Simulation summary

When the (001) surface of Mg2C3 [Pnnm] (7.4 Å film) is calculated with LDA, the calculated band gap is 1.1 eV.
When the (100) surface of YRh2GaSi [P4/nmm] (6.1 Å film) is calculated with r2SCAN+SOC, the density of states within about 0.2 eV of the Fermi level is 0.418 states/eV per atom.
When SrGeF₆ [R3̄m] is calculated with LDA, the hole mass (harmonic mean over directions) is 2.817 m_e.
We ran PBEsol on the (110) surface of Y8Zn2In [C2/m] (14.4 Å film) and found that its work function is 3.0 eV.